crystal, space group, system, method, remark, result
4H-SiC (P63mc) with Al on 6.25% of the Si sites (3.0×10²¹ cm⁻³), -, "periodic array of neutral dopants, site beside 4 C (hexagonal), at the undoped r2SCAN lattice, site symmetry 3m, no spin-orbit coupling", LAK on r2SCAN geometries, "the same calculation in HSE06 missed its lab check; another form is close in energy, and other methods may prefer it", computed change in the band gap on doping (between the host-like band edges) -0.094 eV
alpha-Al2O3, R-3c, "H_i–H_i pair, charge -1, spin 1/2, about C1 symmetry, nucleus: O with 4 Al at 1.86 to 2.11 Å and 1 H at 2.02 Å, 2.02 Å from the atom with the most spin", r2SCAN on HSE06 geometries, this charge is never the stable one, quadrupole coupling eQVzz/h of ¹⁷O 1.94 MHz; net spin on the atom (in its Voronoi cell) 0.060 electrons
"Ru(0001), with a full layer of H in fcc hollows", -, "C atom (in C11H24HfN3, which has no bond to the surface; bonded to 3 H and N; 3.9 Å above the adsorbate-free surface's top heavy atom) of reacted HfCp(NMe2)3 (turned into C11H24HfN3 (with H from the slab, with no bond to the surface)), coverage 0.99 per nm²", r2SCAN ΔSCF on r2SCAN+rVV10 geometries, not checked against measurements; other products may be lower, "initial-state part of the C 1s shift (relative to C bonded to 3 H and N in gaseous HfCp(NMe2)3, after adding the adsorbate-free surface's work function) 1.97 eV"
amorphous In-Ga-Zn oxide (In:Ga:Zn = 5:1:3), -, "O atom (neighbours Zn at 1.86 Å (which has 3 O), Zn at 2.03 Å (5 O), In at 2.18 Å (6 O), In at 2.22 Å (6 O); 3.01 Å from the defect) at an O vacancy holding one H (charge +1; as H on metal; the missing O was bonded to 1 Ga and 2 Zn; nearest metals Ga at 1.9 Å, Zn at 2.0 Å, Zn at 2.3 Å, In at 3.0 Å and Ga at 3.4 Å)", LAK ΔSCF on r2SCAN geometries, "not checked against measurements; a learned potential made the glass; without the cell's charged background, about 0.2 eV higher per unit of positive charge", core-level O 1s binding-energy shift (relative to its element's mean in the defect-free film) 0.30 eV
MgO, Fm-3m, "Au on Mg's site, charge -1, no free-carrier scattering, 1e20 defects/cm³", HSE06 (partly with r2SCAN force constants) + T-matrix and Boltzmann transport, the same calculation in r2SCAN missed its lab check on dopants that give free carriers; the defect's scattering is probably a little low; may not be converged in the phonon mesh, lattice thermal conductivity at 300 K (with only the defect's force-constant change) 41.3 W/(m K)
an O vacancy in amorphous InGaZnO4, -, 168-atom sample no. 2, HSE06 (relaxed in HSE06), a learned potential made the glass; not checked against measurements, long-range migration barrier from the deepest site (charge +2) 1.24 eV
amorphous In-Ga oxide (In:Ga = 2:1), -, "O atom (bonded to 3 In and 1 Ga; 2.59 Å from the defect) at interstitial H (charge -1; as a hydroxyl; nearest metals Ga at 2.4 Å, In at 2.6 Å, In at 2.6 Å, Ga at 2.8 Å and In at 2.9 Å)", r²SCAN, "not checked against measurements; a learned potential made the glass; metals trap two of the electrons, and in HSE06 such forms are almost never as stable as charge +1; without the cell's charged background, about 0.2 eV higher per unit of positive charge; with the core hole its sign may differ", initial-state O 1s binding-energy shift (relative to its element's mean in the defect-free film) -0.04 eV; initial-state O 1s binding-energy shift (relative to the same atom without the defect) -0.08 eV
zinc-blende BN, -, W_B defect, r²SCAN, -, Bader charge of the W atom (defect charge +3) 2.58 e; Bader charge of the W atom (defect charge +2) 2.30 e; Bader charge of the W atom (defect charge +1) 1.96 e; Bader charge of the W atom (defect charge 0) 1.61 e